bare Co(0001) slab, surface Co atom (bonded to 9 Co, and to C of the adsorbate; level with the adsorbate-free surface's top heavy atom; one of 5 alike) beside reacted Pt(MeCp)Me3 (split into C7H10Pt (on Co) and 2 × CH3 (on Co)), coverage 1.19 × 10¹⁴ cm⁻² by r²SCAN ΔSCF on r²SCAN+rVV10 geometries (remark: its lab check passed, but had no case like this; other products may be lower; about the mean of a spin-split line) -> Co 2p3/2 chemical shift referenced to the substrate's own Co 2p3/2 line -0.08 eV, initial-state term of ΔE_B(Co 2p3/2) relative to the substrate line -0.12 eV, relaxation contribution to the Co 2p3/2 chemical shift with respect to the substrate peak 0.04 eV
bare CoSi2(111) slab whose topmost trilayer is Si–Co–Si, surface Co atom (bonded to 7 Si; 0.7 Å below the surface's top heavy atom; one of 9 alike) by r²SCAN ΔSCF on r²SCAN+rVV10 geometries (remark: its lab check passed, but had no case like this) -> Co 2p3/2 chemical shift referenced to the substrate's own Co 2p3/2 line -0.30 eV, initial-state term of ΔE_B(Co 2p3/2) relative to the substrate line -0.14 eV, relaxation contribution to the Co 2p3/2 chemical shift with respect to the substrate peak -0.16 eV